## adsorbed CHCHCHC on Rh(100)
rev-vdW-DF2 results
shortest bond from adsorbate C to surface Rh: 2.02 Å
longest C-C bond length within the adsorbate: 1.47 Å
longest C-H bond length within the adsorbate: 1.11 Å